Computed values

1. SrRhGe3 (I4mm), (100) surface, 4.4 Å film: DFT (PBEsol) E_vac − EF 3.91 eV
2. (110)-oriented Sn4AuPd2 surface (C2/m), 7.5 Å slab: DFT (r2SCAN) E_vac − EF 4.36 eV
3. ScZr5Ru4 (P4/mmm), (110) surface, 9.2 Å film: r²SCAN+rVV10 E_vac − EF 4.07 eV
4. (100)-oriented CuYbAs2 surface (P4/nmm), 3.9 Å slab: BLYP E_vac − EF 3.99 eV
5. Ga2In6TeSe7, silicon at the indium position (site 3 of 6) in a sheet, substituted fraction x = 1/12: DFT (r2SCAN) (remark: doubtful) E_vac − EF 3.80 eV
6. (001)-oriented PtNi surface (I4_1/amd), 5.7 Å slab: DFT (PBEsol) E_vac − EF 5.43 eV
7. (100)-oriented AlZn2Cu surface (I4/mmm), 3.8 Å slab: DFT (PBEsol) E_vac − EF 4.25 eV
8. CeTeCl, (001)-oriented slab, thickness ≈ 8 Å, S substituted for the outermost Te: TASK E_vac − EF 4.73 eV
9. YRhPdZn (F-43m), (110) surface, 4.5 Å film: hybrid DFT (HSE06) (remark: doubtful) E_vac − EF 3.30 eV
10. (001)-oriented Mo5V2 surface (C2/m), 6.8 Å slab: DFT (r2SCAN) E_vac − EF 3.72 eV
11. Bi2S2Se, neutral bismuth on the sulfur site in a sheet, simulation box of 35 atoms: DFT (PBEsol) (remark: doubtful) E_vac − EF 6.01 eV
12. Al2NiIr2Ru3, (110)-oriented slab, about 8 Å thick, orientation given in the ordered crystal's axes, with copper in place of the outermost aluminum: DFT (PBEsol) E_vac − EF 5.09 eV
13. (110)-oriented Zn2AgSc surface (F-43m), 6.8 Å slab: r²SCAN+SOC E_vac − EF 4.04 eV
14. Y3PtIn3Sn2 (P-62m), (10-10) surface, 19.5 Å film: DFT (r2SCAN) E_vac − EF 3.43 eV
15. (100)-oriented Pt4Sr2Si3 surface (I-4m2), 4.1 Å slab: HSEsol E_vac − EF 3.70 eV
16. SrAgGe3 (I4mm), (100) surface, 9.1 Å film: DFT (PBEsol) E_vac − EF 3.77 eV
17. (100)-oriented Mg5Sb surface (Cmmm), 6.6 Å slab: DFT (r2SCAN) E_vac − EF 3.80 eV
18. RhAs, (100)-oriented slab, thickness ≈ 11 Å, P substituted for the outermost As: DFT (PBEsol) E_vac − EF 5.21 eV
19. CsRbO2Cl (Cm), (010) surface, 7.3 Å film: DFT (PBEsol) (remark: doubtful: the cells may differ in a second way, such as a distortion that only some of them made, so their differences needn't come from the stated change) E_vac − EF 3.78 eV
20. Ag3Zn4Al4 (P-1), (100) surface, 9.4 Å film: HSEsol E_vac − EF 4.36 eV
21. (11-20)-oriented AgScGe surface (P-6m2), 6.5 Å slab: vdW-DF-cx E_vac − EF 4.04 eV
22. (110)-oriented InLaMgSr surface (P4mm), 8.4 Å slab: MVS E_vac − EF 3.14 eV
23. (110)-oriented Al2CuCo3 surface (P4mm), 3.9 Å slab: DFT (r2SCAN) E_vac − EF 4.50 eV
24. BaAg2Al2 (I4/mmm), (100) surface, 8.9 Å film: DFT (PBEsol) E_vac − EF 3.31 eV